With OFR2, we obtain for Ta2SiGe3 [C2] (remark: doubtful: it includes the strain energy of another functional's geometry) an enthalpy of formation of -0.2 eV atom⁻¹. Calculations on NbNO2F6 [C2/m] (at 0.5 GPa) with r²SCAN+D3(BJ) (remark: doubtful) yield a unit-cell edge length a of 8.788 Å, a cell length b of 5.929 Å, a cell parameter along the c axis of 4.941 Å, an average nearest-neighbor distance of 1.672 Å, a longest F bond length in the first coordination shell of 1.910 Å and a volume strain ε_V of -2.493 %. With DFT (PBEsol), we obtain for In2AlN2As [P3m1] ((0001) biaxial strain, ε_∥ = +2%, ε_⊥ = 0) (remark: doubtful) an elastic strain energy of 9.021 meV atom⁻¹. Calculations on neptunium diarsenide [P4/nmm] with DFT-LDA yield a magnetic moment per atom of 1.0 μ_B/atom. Calculations on indium orthovanadate [I41/a] ([100]–[001] shear strain: +4.5%) with GLLB-SC (remark: doubtful) yield a directional harmonic mean hole mass ⟨1/m_h*⟩⁻¹ of 2.170 m0. With r²SCAN+rVV10+SOC, we obtain for SrAu3Ga [P4/nmm] (remark: doubtful: it includes the strain energy of another functional's geometry) an enthalpy of formation of -0.6 eV atom⁻¹. With HSE06 hybrid DFT, we obtain for TlCdSbBr6 [P312] a computed VBM–CBM gap of 3.3 eV. Calculations on Sr2LaWO6 [C2/m] with CHGNet 0.3.0 (machine-learned potential) yield an atomic volume of 16 Å^3/atom.